First-principles data

r2SCAN run on tetragonal Au2MgY2 (#127) finished: spectral width of the hyperbolic regime = 0.00 eV, average interband dielectric loss factor ε″ over the 800–2500 nm band = 35
r2SCAN run on Pd4AgAu3 (P2/m) finished: spectral width of the hyperbolic regime = 0.00 eV, average interband dielectric loss factor ε″ over the 800–2500 nm band = 39
r2SCAN run on tetragonal Au2Cu2Sb (#127) finished: spectral width of the hyperbolic regime = 0.00 eV, average interband dielectric loss factor ε″ over the 800–2500 nm band = 50
r2SCAN run on orthorhombic GaZn2AuSr (#44) finished: spectral width of the hyperbolic regime = 0.00 eV, average interband dielectric loss factor ε″ over the 800–2500 nm band = 36
r2SCAN run on orthorhombic Ag2Eu (#74) finished: spectral width of the hyperbolic regime = 0.00 eV, average interband dielectric loss factor ε″ over the 800–2500 nm band = 34
r2SCAN run on hexagonal AlAg2La (#194) finished: spectral width of the hyperbolic regime = 0.00 eV, average interband dielectric loss factor ε″ over the 800–2500 nm band = 25
r2SCAN run on tetragonal IrTaTi2 (#131) finished: spectral width of the hyperbolic regime = 0.00 eV, average interband dielectric loss factor ε″ over the 800–2500 nm band = 47
r2SCAN run on monoclinic Sn2Pd2Ba (#12) finished: spectral width of the hyperbolic regime = 0.00 eV, average interband dielectric loss factor ε″ over the 800–2500 nm band = 23
r2SCAN run on orthorhombic Zn9Cu2Y3 (#71) finished: spectral width of the hyperbolic regime = 0.00 eV, average interband dielectric loss factor ε″ over the 800–2500 nm band = 48
r2SCAN run on orthorhombic Al3Sr (#59) finished: spectral width of the hyperbolic regime = 0.00 eV, average interband dielectric loss factor ε″ over the 800–2500 nm band = 35
r2SCAN run on tetragonal ZnNi2Mg2 (#127) finished: spectral width of the hyperbolic regime = 0.00 eV, average interband dielectric loss factor ε″ over the 800–2500 nm band = 21
r²SCAN+rVV10 run on trigonal CdAg2K3Cl9 (#164) finished: spectral width of the hyperbolic regime = 0.00 eV, average interband dielectric loss factor ε″ over the 800–2500 nm band = 7.1
r2SCAN run on orthorhombic Ag4Mg4Ca3 (#71) finished: spectral width of the hyperbolic regime = 0.00 eV, average interband dielectric loss factor ε″ over the 800–2500 nm band = 49
r2SCAN run on tetragonal Al2Ag6Mg (#136) finished: spectral width of the hyperbolic regime = 0.00 eV, average interband dielectric loss factor ε″ over the 800–2500 nm band = 30
r2SCAN run on LaRh2In (P63/mmc) finished: spectral width of the hyperbolic regime = 0.00 eV, average interband dielectric loss factor ε″ over the 800–2500 nm band = 39
r2SCAN run on BaInGa3 (I4mm) finished: spectral width of the hyperbolic regime = 0.00 eV, average interband dielectric loss factor ε″ over the 800–2500 nm band = 30
r2SCAN run on hexagonal ordered Cu3Sn0.5Ge0.5 (#187) finished: spectral width of the hyperbolic regime = 0.00 eV, average interband dielectric loss factor ε″ over the 800–2500 nm band = 28
r2SCAN run on orthorhombic Ni3GeS (#26) finished: spectral width of the hyperbolic regime = 0.00 eV, average interband dielectric loss factor ε″ over the 800–2500 nm band = 37
r²SCAN+rVV10 run on BaPdSnBi (Cmcm) finished: spectral width of the hyperbolic regime = 0.00 eV, average interband dielectric loss factor ε″ over the 800–2500 nm band = 27
r2SCAN run on tetragonal Al4Pd3NiY2 (#115) finished: spectral width of the hyperbolic regime = 0.00 eV, average interband dielectric loss factor ε″ over the 800–2500 nm band = 30
r2SCAN run on rhombohedral Rh7Ca3B2 (#166) finished: spectral width of the hyperbolic regime = 0.00 eV, average interband dielectric loss factor ε″ over the 800–2500 nm band = 57
r2SCAN run on tetragonal In5PtBa (#123) finished: spectral width of the hyperbolic regime = 0.00 eV, average interband dielectric loss factor ε″ over the 800–2500 nm band = 40
r²SCAN+rVV10 run on BaMgPd (Cmcm) finished: spectral width of the hyperbolic regime = 0.00 eV, average interband dielectric loss factor ε″ over the 800–2500 nm band = 32
r2SCAN run on tetragonal Ga3CuLa (#107) finished: spectral width of the hyperbolic regime = 0.00 eV, average interband dielectric loss factor ε″ over the 800–2500 nm band = 39
r2SCAN run on rhombohedral SnIn2Pd4Ba (#166) finished: spectral width of the hyperbolic regime = 0.00 eV, average interband dielectric loss factor ε″ over the 800–2500 nm band = 24
r2SCAN run on monoclinic Ga2Pd3Mg2 (#12) finished: spectral width of the hyperbolic regime = 0.00 eV, average interband dielectric loss factor ε″ over the 800–2500 nm band = 32
r2SCAN run on LaPdCd (P-62m) finished: spectral width of the hyperbolic regime = 0.00 eV, average interband dielectric loss factor ε″ over the 800–2500 nm band = 36
r2SCAN run on TmMgGa (P-62m) finished: spectral width of the hyperbolic regime = 0.00 eV, average interband dielectric loss factor ε″ over the 800–2500 nm band = 37
r2SCAN run on rhombohedral ZnPt2Mg4 (#166) finished: spectral width of the hyperbolic regime = 0.00 eV, average interband dielectric loss factor ε″ over the 800–2500 nm band = 43
r2SCAN run on ZrNb3 (Cmcm) finished: spectral width of the hyperbolic regime = 0.00 eV, average interband dielectric loss factor ε″ over the 800–2500 nm band = 59
r2SCAN run on HfRh5Ge (P4/mmm) finished: spectral width of the hyperbolic regime = 0.00 eV, average interband dielectric loss factor ε″ over the 800–2500 nm band = 45
r2SCAN run on orthorhombic Ga5Ni2Ca (#71) finished: spectral width of the hyperbolic regime = 0.00 eV, average interband dielectric loss factor ε″ over the 800–2500 nm band = 39